Calculated properties

[r²SCAN] ZnNi4O6 in Cmcm, orthorhombic: largest site-resolved magnetic moment = 1.59 μB, saturation magnetization = 0.00 T, absolute value of the spin polarization at E_F = 0.00 %, ferromagnetic stabilization energy relative to the lowest competing magnetic order = -55 meV per magnetic atom